- CuCoMn4S8 in F-43m: r²SCAN avg. Bader vol. (Cu) 13.3 Å³, avg. Bader vol. (Co) 12.7 Å³, avg. Bader vol. (Mn) 9.7 Å³, avg. Bader vol. (S) 22.2 Å³
- orthorhombic CsMn2O4 in Pmmn: HSE06 calculated minimum direct energy gap 2.28 eV
- cubic Mg23SeY6 in Fm-3m: r²SCAN modulus of rigidity 24.2 GPa, Young's modulus (Y) 61.7 GPa, Poisson ratio 0.27, D_calc 2.68 g/cc, bulk modulus B 45.4 GPa, elastic anisotropy (universal index) 1.5
- MgPdAu6 in P-6m2: r²SCAN mean ε2 over 800–2500 nm (interband only, no Drude term) 25